We ran r²SCAN+rVV10 on Ba3La2As4 (#63) (no spin) and found that its volume is 32.5 Å³ per atom. When LuGaO3 (#194) is calculated with r2SCAN, the volume is 11.9 Å³ per atom. When Ti2FeAu2 (#139) is calculated with r2SCAN, the calculated band gap is 0.00 eV. We ran HSE06 on Os3Ga2Ge3 (P-4n2) and found that its calculated least direct gap is 1.54 eV.